Simulation summary

According to r2SCAN meta-GGA, Ru$_2$NdBa$_3$O$_9$ in P6$_3$/m, hexagonal has a mean Bader effective charge Q$_B$ of Ba of 1.61 e, a mean Bader effective charge Q$_B$ of Nd of 2.16 e, a mean Bader effective charge Q$_B$ of Ru of 1.94 e and a mean Bader effective charge Q$_B$ of O of -1.21 e.
According to r2SCAN meta-GGA, ZrRaO$_3$ in Pm-3m, cubic has an electric field gradient (EFG) V$_{zz}$ at radium nuclei of 0.00 ×10²¹ V/m², an electric field gradient (EFG) V$_{zz}$ at zirconium nuclei of 0.00 ×10²¹ V/m², an electric field gradient (EFG) V$_{zz}$ at oxygen nuclei of -0.23 ×10²¹ V/m², a (V$_{xx}$ − V$_{yy}$)/V$_{zz}$ at the O site of 0.00, an O quadrupolar coupling constant C$_Q$ (absolute value) of 0.143 MHz and a position of the highest-frequency peak in the oxygen NQR spectrum of 0.043 MHz.